We ran HSE06 on the (10-11) surface of Ta5Nb2Co6 (R-3m) (8.4 Å film) (remark: doubtful: it includes the strain energy of another functional's geometry) and found that its surface formation energy is 3.17 J/m^2.
When Fe2Co3Pd3(11-20) (P3m1, #156) (6.6-Å-thick slab) is calculated with PBEsol, the surface formation energy is 2.19 J/m^2.
When SnTe2(1 1 0) (Pa-3, #205) (5.3-Å-thick slab) is calculated with LDA (remark: doubtful: it includes the strain energy of another functional's geometry), the surface formation energy is 0.36 J/m^2.
We ran PBEsol on TaRuCo2(1 0 0) (I4/mmm, #139) (7.4-Å-thick slab) and found that its surface formation energy is 3.22 J/m^2.
We ran PBEsol on SrRuSb2(1 0 0) (P4/nmm, #129) (6.5-Å-thick slab) and found that its surface formation energy is 1.00 J/m^2.
When the (010) surface of AgZnGaTe3 (Cm) (4.3 Å film) is calculated with HSE12 (remark: doubtful: it includes the strain energy of another functional's geometry), the surface formation energy is 0.19 J/m^2.
We ran HSE12 on the (110) surface of SrPSe3 (P21/c) (9.2 Å film) (remark: doubtful: it includes the strain energy of another functional's geometry) and found that its surface formation energy is 0.54 J/m^2.
When CoSn4(1 1 0) (Ccce, #68) (5.4-Å-thick slab) is calculated with LDA (remark: doubtful: it includes the strain energy of another functional's geometry), the surface formation energy is 0.60 J/m^2.
We ran TM on OsSi2(0 0 1) (Cmce, #64) (10.3-Å-thick slab) (remark: doubtful: it includes the strain energy of another functional's geometry) and found that its surface formation energy is 2.48 J/m^2.
When wolframite NiWO4(1 1 0) (7.1-Å-thick slab) is calculated with LDA+U (remark: not the ground state; doubtful: it includes the strain energy of another functional's geometry), the surface formation energy is 1.31 J/m^2.
When ordered HgSe0.6Te0.4(0 1 0) (Imm2, #44) (11.1-Å-thick slab) is calculated with PBEsol, the surface formation energy is 0.23 J/m^2.
When CsTlCu2Cl4(0 1 0) (I222, #23) (11.9-Å-thick slab) is calculated with PBEsol, the surface formation energy is 0.07 J/m^2.
We ran r2SCAN on CaTaN2(10-10) (R-3m, #166) (4.5-Å-thick slab) and found that its surface formation energy is 2.64 J/m^2.
When Ni5Cu(1 0 1) (P4/mmm, #123) (7.2-Å-thick slab) is calculated with PET-OMat-S (machine-learned potential), the surface formation energy is 2.25 J/m^2.
We ran HSEsol on Pt2AgB(1 1 0) (P2_1/m, #11) (12.5-Å-thick slab) (remark: doubtful: it includes the strain energy of another functional's geometry) and found that its surface formation energy is 1.64 J/m^2.
We ran vdW-DF on BaCuBSe3(0 0 1) (C2/m, #12) (14.1-Å-thick slab) and found that its surface formation energy is 0.25 J/m^2.
When the (110) surface of ScCoPtGa (F-43m) (4.3 Å film) is calculated with PBEsol, the surface formation energy is 1.40 J/m^2.
When the (001) surface of CdZrF6 (Fm-3m) (16.9 Å film) is calculated with r²SCAN+rVV10, the surface formation energy is 0.37 J/m^2.
We ran r2SCAN on KCN6O2(0 1 0) (P-1, #2) (12.1-Å-thick slab) and found that its surface formation energy is 0.13 J/m^2.
When BaMn3As3(10-10) (P6_3/m, #176) (15.0-Å-thick slab) is calculated with HSE06 (remark: doubtful: it includes the strain energy of another functional's geometry), the surface formation energy is -0.14 J/m^2.
We ran OFR2 on YInBi2(1 1 0) (P4/mmm, #123) (5.9-Å-thick slab) (remark: doubtful: it includes the strain energy of another functional's geometry) and found that its surface formation energy is 0.47 J/m^2.
When CoAsTe(0 0 1) (P2_13, #198) (11.8-Å-thick slab) is calculated with MACE-MPA-0 (machine-learned potential), the surface formation energy is 0.67 J/m^2.
When B19 MoRh(0 0 1) (4.8-Å-thick slab) is calculated with r2SCAN, the surface formation energy is 2.39 J/m^2.
When Co2Cu5(1 0 0) (Immm, #71) (6.1-Å-thick slab) is calculated with LDA (remark: doubtful: it includes the strain energy of another functional's geometry), the surface formation energy is 2.78 J/m^2.